When the (11-20) surface of w-BN in P63mc (3.8 Å film) is calculated with PBE (remark: doubtful: it includes the strain energy of another functional's geometry), the surface energy is 2.48 J m⁻².
We ran PBEsol on substitutional nitrogen on the oxygen site (N_O) (next to 1 Ga and 3 In) in IGZO in R3m, No. 160 (1 in every 16 substituted) (remark: doubtful: it includes the strain energy of another functional's geometry) and found that its energy of substitution is 4.68 eV.